t-Hf0.5Zr0.5O2 (001) slab in vacuum (P42/nmc, 7 cation layers), indexed on a 3.6 × 3.6 × 5.2 Å cell, Hf and Zr in alternate planes, bare / r2SCAN+rVV10 (remark: the same calculation in HSE06 missed its lab check; the k-mesh can miss a band edge) / ionization energy (IE) from the bulk VBM to the mean vacuum level of the two faces: 8.25 eV
freestanding (010)-oriented monoclinic HfO2 (P21/c) thin film with a thickness of 6 cation layers, in-plane lattice relaxed, with areas as cut, bare / HSE06 on r2SCAN+rVV10 geometries (remark: this method missed its lab check; the k-mesh can miss a band edge) / ionization energy (IE) from the bulk VBM to the mean vacuum level of the two faces: 9.00 eV
a free-standing (110) film of 8 cation layers cut from polar orthorhombic (Pca21) ZrO2, polar axis c, with 3 H2O taken up on each face per 37 Å² cell / one-shot HSE06 on r2SCAN+rVV10 orbitals and geometries (remark: this method missed its lab check; sensitive to the arrangement of H; the k-mesh can miss a band edge) / ionization energy (IE) from the bulk VBM to the mean vacuum level of the two faces: 6.62 eV
t-HfO2 (101) slab in vacuum (P42/nmc, 6 cation layers), indexed on a 3.6 × 3.6 × 5.2 Å cell, 1×2 cell, bare, doped with 2 La for Hf and 1 O vacancy per 89 Å² cell, dopants in the outermost cation layer / one-shot HSE06 on r2SCAN+rVV10 orbitals and geometries (remark: not checked against measurements; the doped film is only metastable; the k-mesh can miss a band edge) / dopant-side surface ionization potential: 7.28 eV / ionization energy at the surface far from the dopants: 7.90 eV / depth of the conduction band minimum below the vacuum level of the face near the dopants: 1.23 eV / depth of the conduction band minimum below the vacuum level of the far face: 1.84 eV / calculated VBM–CBM gap (counting any surface states): 6.1 eV
free-standing GeO2(110) thin film (rutile, P42/mnm, 4 cation layers), 2×1 cell, with 2 × (O replaced by NH) on each face per 36 Å² cell / r2SCAN+rVV10 (remark: the same calculation in HSE06 missed its lab check; sensitive to the arrangement of H; the k-mesh can miss a band edge) / ionization energy (IE) from the bulk VBM to the mean vacuum level of the two faces: 6.42 eV
free-standing TiO2(110) thin film (rutile, P42/mnm, 4 cation layers), at -2% biaxial strain, bare / r2SCAN+rVV10 (remark: the same calculation in HSE06 missed its lab check; the k-mesh can miss a band edge) / ionization energy (IE) from the bulk VBM to the mean vacuum level of the two faces: 7.65 eV
free-standing SnO2(110) thin film (rutile, P42/mnm, 4 cation layers), bare / r2SCAN+rVV10 (remark: not checked against measurements; the k-mesh can miss a band edge) / ionisation potential averaged over the two faces: 7.84 eV / electron affinity χ (two-surface average): 6.43 eV / calculated VBM–CBM gap (counting any surface states): 1.4 eV
t-ZrO2 (101) slab in vacuum (P42/nmc, 6 cation layers), indexed on a 3.6 × 3.6 × 5.2 Å cell, bare, doped with 1 Si for Zr per 45 Å² cell, dopants in the outermost cation layer / one-shot HSE06 on r2SCAN+rVV10 orbitals and geometries (remark: not checked against measurements; the k-mesh can miss a band edge) / dopant-side surface ionization potential: 8.25 eV / ionization energy at the surface far from the dopants: 7.45 eV / depth of the conduction band minimum below the vacuum level of the face near the dopants: 3.22 eV / depth of the conduction band minimum below the vacuum level of the far face: 2.42 eV / calculated VBM–CBM gap (counting any surface states): 5.0 eV
(100) slab in vacuum with 12 cation layers cleaved from bulk rock-salt GaN (space group Fm-3m), bare / one-shot HSE06 on r2SCAN+rVV10 orbitals and geometries (remark: not checked against measurements; the k-mesh can miss a band edge) / ionisation potential averaged over the two faces: 5.28 eV / electron affinity χ (two-surface average): 4.01 eV / calculated VBM–CBM gap (counting any surface states): 1.3 eV